Crystal; Symmetry; Method; Remark; Result
Fe2CrCSn; P4/mmm; WC; doubtful: it includes the strain energy of another functional's geometry; E_form 0.0 eV/atom
C5H5FIN; P21/m; HSE06+D3; doubtful; conduction-band effective mass 2.39 m_0